First-principles data

B20 CoSi in P213, +1.2% uniaxial strain along [110] by HSE12s → volume 10.2 Å³ per atom
Ti3Mo3C4N2 in P4mm by PBEsol → elastic constant C33 680.4 GPa, elastic constant C44 149.4 GPa, Poisson's ratio (Hill average) 0.251, longitudinal speed of sound in a polycrystal 8.951 km/s, transverse speed of sound in a polycrystal 5.160 km/s, elastic Debye temperature 795.9 K
HfSiC2 in Pmn21 by r²SCAN → density 8.351 g/cm³, mean distance to the nearest neighbour 1.949 Å, lattice constant a 3.294 Å, lattice constant b 7.960 Å, lattice constant c 3.497 Å, mean distance from the Hf site to its 4 nearest neighbours 2.297 Å
TiNbVW in F-43m by MACE-MPA-0 (machine-learned potential) (remark: without LO-TO splitting) → highest zone-center phonon frequency 250 cm⁻¹
Ca2Cu2Ge2C in C2/m by PBEsol (remark: without LO-TO splitting) → highest zone-center phonon frequency 778 cm⁻¹
Fe2CoZn in P4mm by r²SCAN (remark: without LO-TO splitting) → highest zone-center phonon frequency 307 cm⁻¹
rock-salt strontium oxide in Fm-3m by HSE06+BSE → binding energy of the lowest direct exciton 0.432 eV, energy of the lowest bright exciton 4.446 eV, refractive index at 589 nm with excitons 2.070 [lab value: refractive index 1.88 (rock-salt, at 535 nm)]
Ca2Rh3As in R-3m by PBEsol+DMFT → largest lasting moment of a d shell in the paramagnet 0.061 μB, largest instantaneous moment of a d shell 1.089 μB, mass enhancement of the quasiparticles 1.121
AgPt in P4/mmm, superlattice, 3/3 stacking by PBEsol → volume 15.7 Å³ per atom
Zn2InN in P63/mmc by r²SCAN+D3(BJ) → formation energy 0.17 eV per atom
Hf2TaSe4Te2 in P3m1, [1-100] axis strained uniaxially by -0.5% by r²SCAN+D3(BJ) → lowest optical phonon at the zone centre (negative if imaginary) 17.71 cm⁻¹
In2AlP2As in P-3m1 by LDA → density of states within about 0.2 eV of the Fermi level 0.461 states/eV per atom
CaCu2SiAs in I4mm by TM → density of states within about 0.2 eV of the Fermi level 0.208 states/eV per atom
VPdSi in P63mc, lattice parameters set to VCoSi values by r²SCAN → density of states within about 0.2 eV of the Fermi level 0.946 states/eV per atom
ordered In0.5Al0.25Ga0.25Sb0.25As0.75 in Cm by PET-OMat-S (machine-learned potential) → formation energy -0.24 eV per atom
YHf2Rh3 in P4/mmm by PBEsol → elastic constant C33 206.6 GPa, elastic constant C44 43.20 GPa, Drude plasma energy (mean over directions) 4.868 eV, Drude plasma energy (in the basal plane) 5.072 eV, Drude plasma energy (along c) 4.432 eV, resistivity times mean free path, ρλ (mean over directions) 9.847 10⁻¹⁶ Ω m²
Ag4TiTe3S in Cm by PBEsol → bulk modulus 49 GPa
ordered Sc0.6Ga0.4N in C2/m by PBEsol → transverse speed of sound in a polycrystal 4.713 km/s, elastic Debye temperature 712.6 K
L12 Fe3Pt in Pm-3m, (110) plane strained biaxially by -2.4% by r²SCAN+SOC → net magnetic moment 2.32 μB per atom [lab value: unstrained Fe3Pt (Cu3Au (L1_2) type, ordered, Pm-3m): saturation moment per atom 2.2 μB (extrapolated to 0 K, magnetization)]
CsCuS in Cmcm, +2.4% uniaxial deformation along [010], cell otherwise fixed by PBEsol → static dielectric constant 8.5
RbCs2NbO4 in I-42m by PBEsol → static dielectric constant 6.8
InGa2P3 in I-4m2, (001) plane strained biaxially by -1.2% by PBEsol+D3 → energy relative to the unstrained cell 2.388 meV/atom, mean in-plane stress, positive in tension -1.462 GPa
MnRu2Bi in Fm-3m by OFR2 → density of states within about 0.2 eV of the Fermi level 0.730 states/eV per atom, mean Fermi velocity 2.821 10⁵ m/s, spin polarisation near the Fermi level 90.99 %, largest spin moment on one atom 3.612 μB
CaCd2Ga2N4 in Cm, on the lattice of CaMg2Ga2N4 by r²SCAN (remark: without LO-TO splitting) → highest zone-center phonon frequency 798 cm⁻¹
Sc2PbSnO6 in R-3 by PBEsol → bulk modulus 133 GPa
Ga3AlP3Sb in Amm2 by GFN1-xTB (tight binding) (remark: without LO-TO splitting) → highest zone-center phonon frequency 339 cm⁻¹
ScZrPd4Ga2 in P-6m2 by r²SCAN+SOC → formation energy -0.83 eV per atom
CaPdNiP2 in I-4m2, [001] axis strained uniaxially by +3.6% by PET-OMat-S (machine-learned potential) → lowest optical phonon at the zone centre (negative if imaginary) 76.25 cm⁻¹
Ni3CuSn2 in P6/mmm by r²SCAN → density 8.319 g/cm³, mean distance to the nearest neighbour 2.558 Å, lattice constant a 5.097 Å, lattice constant c 4.233 Å, mean distance from the Cu site to its 6 nearest neighbours 2.548 Å
Co3N (tricobalt nitride) in P6322, +1.5% uniaxial deformation along [0001], cell otherwise fixed by PBEsol (remark: without LO-TO splitting) → highest zone-center phonon frequency 576 cm⁻¹
Pb6SeSTe4 in C2/m by r²SCAN+rVV10 (remark: doubtful: it includes the strain energy of another functional's geometry) → energy of mixing from Pb3SeTe2 and Pb3STe2 in the P-3m1 structure 0.966 meV/atom
MgHg2Te3 in I-4m2 by PET-MAD-S 1.6 (machine-learned potential) → lowest optical phonon at the zone centre (negative if imaginary) 17.05 cm⁻¹, mean lattice thermal conductivity at 300 K 1.164 W/(m K), lattice thermal conductivity across the c axis at 300 K 1.281 W/(m K), lattice thermal conductivity along the c axis at 300 K 0.928 W/(m K), mean lattice thermal conductivity at 300 K with a single isotope of each element 1.174 W/(m K)